DFT results

Within SevenNet-0+D3(BJ) (machine-learned potential), RbLuSe2 [R-3m] (+3% uniaxial strain along [0001]) (remark: without LO-TO splitting) is found to have a highest Γ-point phonon frequency of 165 cm-1.

GaAl5N6 [P31m] was studied in GGA-PBE (remark: without LO-TO splitting), where its highest Γ-point phonon frequency equals 709 cm-1.